DFT results

Task: estimate the DFT-PBE result for rhombohedral TaGe2Sb (R3m, no. 160).
Answer: density of states within about 0.2 eV of the Fermi level 0.635 states/eV per atom and mean Fermi velocity 3.588 10⁵ m/s

Q: What does SevenNet-0 (machine-learned potential) give for RuCoPtNi (Pmmm)?
A: The volume is 12.8 Å³ per atom.

Q: What does DFT (LDA) give for monoclinic KFeSe2 (C2/c, no. 15) (biaxial ε∥ = +0.75%, (001) plane) (remark: doubtful)?
A: The mean electron mass is 2.43 electron masses.

Task: estimate the AM05 result for monoclinic NaNiO2 (P2_1/c, no. 14) (biaxial ε∥ = +1%, (001) plane) (remark: doubtful).
Answer: density of states within about 0.2 eV of the Fermi level 0.258 states/eV per atom and spin polarisation near the Fermi level 89.73 %

Task: estimate the DFT-PBEsol result for rhombohedral ordered AlP0.5As0.5 (R3m, no. 160) (applied [0001]–[1-100] shear of +2.4%).
Answer: calculated smallest direct gap 1.994 eV

Q: What does DFT-PBEsol give for Zn4SSe2Te (Pmm2)?
A: The lattice constant a is 4.025 Å, the lattice constant b is 4.026 Å, the lattice constant c is 11.30 Å, the density is 5.254 g/cm³ and the mean distance to the nearest neighbour is 2.434 Å.

Q: What does DFT-PBEsol give for cubic ordered Cd0.5Zn0.5Ga2O4 (F-43m, no. 216)?
A: The density is 6.316 g/cm³, the mean distance to the nearest neighbour is 2.005 Å, the lattice constant a is 8.504 Å and the mean distance from the Ga site to its 6 nearest neighbours is 2.008 Å.

Task: estimate the PBE+U result for rhombohedral Cr3Co2ZnO8 (R-3m, no. 166).
Answer: volume 10.8 Å³ per atom

Q: What does GFN1-xTB (tight binding) give for NbW3SSe7 (P3m1) (-1% uniaxial strain along [1-100])?
A: The volume is 18.2 Å³ per atom.

Q: What does SCAN give for LaScB2O6 (R-3) (remark: doubtful: it includes the strain energy of another functional's geometry)?
A: The energy of formation is -3.38 eV per atom.

Q: What does DFT-PBEsol give for hexagonal close-packed Ru (+2% (0001) biaxial strain, out-of-plane dimension fixed) (remark: without LO-TO splitting)?
A: The top optical phonon is 255 cm⁻¹.

Task: estimate the DFT-PBE result for CsPbCl2Br (P4/mmm) (-3% uniaxial strain along [100]).
Answer: volume 39.3 Å³ per atom

Task: estimate the HSEsol result for a nanosheet of ordered VS1.5Se0.5 (isotropic in-plane strain of +1%) (remark: doubtful: this k-mesh is coarse for a metal).
Answer: electron affinity 5.65 eV

Task: estimate the DFT-PBEsol result for rhombohedral SrAl2TiO6 (R32, no. 155) (P = 12 GPa).
Answer: volume 9.4 Å³ per atom

Task: estimate the PBE+U result for monoclinic MgVF5 (C2/c, no. 15).
Answer: net moment 0.29 μB per atom

Task: estimate the DFT-r2SCAN result for YSc2In2N5 (Imm2) (+1% uniaxial strain along [100]).
Answer: calculated smallest direct gap 1.450 eV